DFT results

compound, theory, remark, result
"film of NdSb(100) on KCl(100), fit 2", r²SCAN+rVV10, this method failed a lab check: work of separation, work of separation 0.262 J/m²
film of SrAl₄O₇(100) on SrGeTeO₆(112̄0), r²SCAN+rVV10, -, work of separation 1.55 J/m²; shortest distance across 1.85 Å; interface dipole -1.22 eV
film of BiO₂(100) on BaO₂(001), r²SCAN+rVV10, -, work of separation 0.352 J/m²; shortest distance across 2.73 Å; interface dipole -0.630 eV
film of LaPt₂(110) on AlAs(110), r²SCAN+rVV10, this method failed a lab check: work of separation, work of separation 1.94 J/m²
film of SrO(100) on GaS(0001), r²SCAN+rVV10, -, work of separation 0.315 J/m²; shortest distance across 3.30 Å; interface dipole -0.359 eV
P42/mnm ZnF2(101) on C2/c SrGa4O7(100), r²SCAN+rVV10, -, work of separation 1.62 J/m²; shortest distance across 1.84 Å; interface dipole -0.191 eV
film of tetragonal ZrO₂(001) on ZrSe₃(001), r²SCAN+rVV10, -, work of separation 0.387 J/m²; shortest distance across 3.18 Å; interface dipole 0.849 eV
rutile-structured ZnF₂(100)–Ru(0001) interface, r²SCAN+rVV10, this method failed a lab check: a work of adhesion's change between two substrates, work of separation 0.940 J/m²; work of adhesion (at most twice the metal's surface energy) 0.940 J/m²; contact angle 135 degrees
calcite-structured MgCO₃(101̄4)–Rh(001) interface, r²SCAN+rVV10, this method failed a lab check: a work of adhesion's change between two substrates, work of separation 0.830 J/m²; work of adhesion (at most twice the metal's surface energy) 0.830 J/m²; contact angle 137 degrees
Fd-3m Si(110) on R-3c LaAlO3(10-14), r²SCAN+rVV10, -, work of separation 2.07 J/m²; shortest distance across 1.75 Å; interface dipole 2.46 eV
film of KF(100) on CaO₂(001), r²SCAN+rVV10, -, work of separation 0.376 J/m²; shortest distance across 2.28 Å; interface dipole -0.486 eV
film of Mg₂Si(111) on Mg₂Ge(111), r²SCAN+rVV10, -, work of separation 1.52 J/m²; shortest distance across 2.73 Å; interface dipole -0.0463 eV
film of Lu₂WO₆(001) on BaSnO₃(110), r²SCAN+rVV10, -, work of separation 2.15 J/m²; shortest distance across 1.89 Å; interface dipole 0.272 eV
rock salt-structured VN(110)–Mo(110) interface, r²SCAN+rVV10, -, work of separation 4.44 J/m²; work of adhesion (at most twice the metal's surface energy) 4.44 J/m²; contact angle 71.6 degrees; spacing 1.64 Å
film of ScF₃(110) on AlF₃(101̄4), r²SCAN+rVV10, -, work of separation 1.58 J/m²; shortest distance across 1.79 Å; interface dipole -1.26 eV
"film of CaS(100) on RbErS₂(101̄1), fit 2", r²SCAN+rVV10, -, work of separation 0.326 J/m²; shortest distance across 2.91 Å; interface dipole 1.37 eV
film of Rh(110) on AuSn₄(110), r²SCAN+rVV10, -, work of separation 3.65 J/m²; shortest distance across 2.54 Å; contact potential 0.273 eV
Fm-3m RbCl(110) on Pmn21 AgCd2GaS4(100), r²SCAN+rVV10, -, work of separation 0.383 J/m²; shortest distance across 2.33 Å; interface dipole -2.13 eV
I41/amd Mo2N(001) on Pnma SrSnO3(010), r²SCAN+rVV10, this method failed a lab check: work of separation, work of separation 2.87 J/m²
film of Au(111) on CaF₂(111), r²SCAN+rVV10, this method failed a lab check: work of separation, work of separation 0.428 J/m²
F-43m SiC(110) on Pnma YF3(010), r²SCAN+rVV10, -, work of separation 1.61 J/m²; shortest distance across 1.75 Å; interface dipole 1.38 eV
film of Mg(0001) on Th(111), r²SCAN+rVV10, -, work of separation 1.59 J/m²; shortest distance across 3.22 Å; contact potential 0.296 eV
Fm-3m CaS(100) on P21/m Bi2In4S9(100), r²SCAN+rVV10, -, work of separation 0.359 J/m²; shortest distance across 2.63 Å; interface dipole -1.22 eV
film of NdBO₃(011) on hexagonal MoS₂(0001), r²SCAN+rVV10, -, work of separation 0.463 J/m²; shortest distance across 3.16 Å; interface dipole -0.261 eV
F-43m ZnS(110) on C2/c Bi2Se3O10(100), r²SCAN+rVV10, -, work of separation 0.346 J/m²; shortest distance across 2.09 Å; interface dipole -0.329 eV
"film of Ag(111) on TaN(112̄0) (P6̄m2), fit 2", r²SCAN+rVV10, -, work of separation 2.35 J/m²; shortest distance across 2.85 Å; contact potential -0.227 eV
film of PtIn₂(111) on ZrRu(111), r²SCAN+rVV10, -, work of separation 4.25 J/m²; shortest distance across 2.73 Å; contact potential 0.0669 eV
film of CaF₂(111) on ScAl₃C₃(0001), r²SCAN+rVV10, -, work of separation 0.807 J/m²; shortest distance across 2.14 Å; interface dipole -0.830 eV
film of In₄Te₃(100) on MgTe(101̄0), r²SCAN+rVV10, -, work of separation 0.417 J/m²; shortest distance across 2.83 Å; interface dipole -0.417 eV
Fm-3m NaBr(100) on Fm-3m CaTe(100), r²SCAN+rVV10, -, work of separation 0.240 J/m²; shortest distance across 3.23 Å; interface dipole -0.565 eV
δ-MoN-structured MoN(101̄0)–Mo(110) interface, r²SCAN+rVV10, -, work of separation 4.04 J/m²; work of adhesion (at most twice the metal's surface energy) 4.04 J/m²; contact angle 78.6 degrees; spacing 1.62 Å
film of SrS(100) on Ba₃V₂O₈(0001), r²SCAN+rVV10, -, work of separation 0.403 J/m²; shortest distance across 2.62 Å; interface dipole 1.68 eV